First-principles data

formula	space group	system	theory	result
LaAgZn2	Pnma	-	HISS	density of electronic states g(E) within roughly 0.4 eV on either side of the Fermi level 0.582 states/eV per atom
ordered PtS1.5Se0.5	C2/m	two-dimensional (2D) nanosheet, 1 layer	rev-vdW-DF2	E_vac − E_CBM 4.75 eV
(11-20) CuIrS2 surface	R-3m	3.6 Å film	r2SCAN meta-GGA	vacuum work function 4.90 eV
(010) BeCdHgTe3 surface	Cm	4.3 Å film	HSE06 hybrid DFT	surface energy per unit area 0.15 J/m^2